Simulation summary

According to r2SCAN, of the electrons alone, at long wavelengths, Lu2AsO4(N3) [P-1] has a double refraction of 0.237 and a real part of the refractive index of 1.921.